Calculated properties

We ran DFT-PBE on P₂Pt (space group P3̄m1) (remark: doubtful) and found that its mean carrier speed at the Fermi energy is 9.167 10⁵ m/s.

When Ag (space group Fm-3m) is calculated with DFT-r2SCAN, the mean carrier speed at the Fermi energy is 14.68 10⁵ m/s, the arithmetic mean of the Voigt and Reuss shear moduli is 29.74 GPa, the isotropic Young's modulus in the Voigt–Reuss–Hill (VRH) scheme is 81.48 GPa, the c11 is 125.4 GPa, the c12 is 93.86 GPa and the c44 is 45.45 GPa. When it is measured, the shear modulus is 28 GPa (single crystal), the Young's modulus is 82.7 GPa (293 K, isotropic aggregate), the C11 is 124 GPa (fcc, 298 K), the C12 is 89.4 GPa (single crystal) and the C44 is 46 GPa (cubic, single crystal, 298 K).

When Mo₃Ni (space group Pm3̄m) (same cell size and shape as Fe₃Ni) is calculated with DFT-r2SCAN, the mean carrier speed at the Fermi energy is 7.276 10⁵ m/s and the largest on-site spin moment is 0.000 μB.

We ran DFT (LDA) on simple cubic As (remark: doubtful) and found that its mean carrier speed at the Fermi energy is 16.12 10⁵ m/s.

We ran DFT (LDA) on PtTe2 (space group P-3m1) (remark: doubtful) and found that its mean carrier speed at the Fermi energy is 5.614 10⁵ m/s.

When SnCdS2 (space group P4mm) (at 0.5 GPa) is calculated with DFT-PBEsol, the mean carrier speed at the Fermi energy is 3.941 10⁵ m/s.

When hexagonal close-packed Rh (ε_[0001] = +1%, uniaxial) is calculated with DFT-PBE (remark: doubtful), the mean carrier speed at the Fermi energy is 3.707 10⁵ m/s.

When rock salt HfN (space group Fm3̄m) is calculated with DFT-PBEsol (remark: doubtful), the mean carrier speed at the Fermi energy is 10.81 10⁵ m/s.